Calculated properties

At the PBEsol ΔSCF on r²SCAN+rVV10 geometries level, a C atom (in C7H13HfN2; bonded to H, 2 C and Hf; one of 5 alike) of the adsorbed product of the step O-Hf(C5H5)(NMe2)2* + NH3 → O-Hf(C5H5)(NH2)(NMe2)* + HNMe2 (earlier: HfCp(NMe2)3 binds at O-H and loses NMe2 as HNMe2) on α-cristobalite SiO2(101) with 4.9 single silanols per nm² (coverage 0.61 per nm²) (remark: its lab check passed, but had no case like this; the product may have lower forms) shows a core-level C 1s binding energy (from the vacuum level of the adsorbate-free surface, calibrated to one measured line) of 290.57 eV.
According to PBEsol ΔSCF on r²SCAN+rVV10 geometries, a C atom (in C2H5S; bonded to 3 H and C) of reacted EtSH (split into C2H5S (on In) and H (on O)) on hydroxylated (111) surface of bixbyite-type In2O3 with a bridging OH coverage of 3.4 nm⁻² (surface coverage 0.56 nm⁻²) (remark: its lab check passed, but had no case like this; other products may be lower) has a core-level C 1s binding energy (from the vacuum level of the adsorbate-free surface, calibrated to one measured line) of 289.36 eV.
At the PBEsol ΔSCF on r²SCAN+rVV10 geometries level, a C atom (bonded to 3 H and Si; one of 2 alike) of intact adsorbed SiMe2(NMe2)2 on hydroxylated monoclinic HfO2(-111), with 2.3 terminal OH and 2.3 bridging OH per nm² (coverage 0.76 per nm²) (remark: its lab check passed, but had no case like this) shows a core-level C 1s binding energy (from the vacuum level of the adsorbate-free surface, calibrated to one measured line) of 289.45 eV.
According to r²SCAN ΔSCF on r²SCAN+rVV10 geometries, a C atom (bonded to 3 H and C; one of 2 alike) of intact adsorbed tricarbonyl(2,3-dimethylbutadiene)ruthenium on Ru(0001)-p(2×2)-O (θ = 1/4, hcp sites) (surface coverage 0.99 nm⁻²) (remark: its lab check passed, but had no case like this; at best metastable, as a reacted form is lower; the hole is probably overscreened in this small cell) has a core-level C 1s binding energy (from the Fermi level, calibrated to one measured line) of 284.92 eV.